DFT results

tetragonal NaScO2 (No. 122); HSE06; theoretical minimum direct energy gap 5.480 eV
tetragonal ordered CdS0.6Se0.4 (No. 119), uniaxially strained by +2% along [001], zero transverse strain; r2SCAN; theoretical minimum direct energy gap 1.184 eV
Al3P2As (Imm2), +1.5% biaxial strain in the (100) plane; LDA; theoretical minimum direct energy gap 1.405 eV
monoclinic In2Ge2O7, +1.5% isotropic strain within the (001) plane; GAM; theoretical minimum direct energy gap 1.745 eV [expt.: unstrained In2Ge2O7 (C2/m): band gap 4.43 eV]
orthorhombic ordered Al0.5Ga0.5N (No. 31); PBEsol; theoretical minimum direct energy gap 2.899 eV
rhombohedral RbSrCaO6I (No. 146), 10 GPa; HSE06; theoretical minimum direct energy gap 5.819 eV
trigonal KNaTiF6 (No. 149), +3% (10-10) biaxial strain, out-of-plane dimension fixed; evGW0@r2SCAN; theoretical minimum direct energy gap 11.11 eV
CaZrHf2O7 (C2); r2SCAN; theoretical minimum direct energy gap 5.234 eV